[DFT-r2SCAN] Ba6PdAg2N (#14): Bader volume averaged over Ba sites = 34.4 Å³, Bader volume averaged over Pd sites = 40.1 Å³, Bader volume averaged over Ag sites = 51.4 Å³, Bader volume averaged over N sites = 21.1 Å³
[DFT-r2SCAN] thorium nitride chloride (#129): absolute value of eQV_zz/h at the nitrogen nucleus = 0.250 MHz, N NQR frequency ν_NQR (highest line) = 0.187 MHz, electric field gradient Vzz at Cl = -0.30 ×10²¹ V/m², ηQ(Cl) = 0.00, absolute value of eQV_zz/h at the chlorine nucleus = 0.600 MHz, Cl NQR frequency ν_NQR (highest line) = 0.300 MHz
[r2SCAN+rVV10 shifted to the HSE06 gap] Rb2CrVS4 (#15): computed blueshift of the absorption onset from the bandgap = 0.02 eV, photon energy at which the direct absorption coefficient reaches 10 μm⁻¹ = 1.84 eV, 589 nm absorption coefficient due to k-conserving transitions = 3.2 per μm, photovoltaic efficiency limit of a 0.5 μm film from direct optical transitions = 27.0 %
[DFT-r2SCAN] Ca2Ag3Al (#69): reflectance at 450 nm = 75 %, reflectance at 550 nm = 73 %, reflectance at 633 nm = 67 %, reflectance at 650 nm = 66 %
[r2SCAN+rVV10] LiTlCeSe3 (P21/m): minimum lithium–selenium bond distance d_min = 2.53 angstrom, minimum cerium–selenium bond distance d_min = 2.76 angstrom, minimum thallium–selenium bond distance d_min = 3.33 angstrom
[DFT-HSE06] FePtSb6 (#12): computed energy gap = 0.45 eV
[DFT-r2SCAN] Sc2GaSi2 (#127): color coordinate L* = 78, CIE 1976 a* coordinate = 1, b* (CIELAB color) = -3, CIELAB chroma C* = 3
[r2SCAN+rVV10] PbSe6Br2 (#12): Bader volume averaged over Pb sites = 25.4 Å³, Bader volume averaged over Se sites = 29.0 Å³, Bader volume averaged over Br sites = 37.6 Å³